DFT results

- orthorhombic HFeSe2 [Pnnm, orthorhombic]: DFT (LDA) ρ 6.709 g/cm^3, mean nearest-neighbour distance 1.861 Å, lattice parameter a 5.173 Å, unit-cell parameter b 5.742 Å, c 3.579 Å, first-shell ⟨d⟩ at the Se site 1.699 Å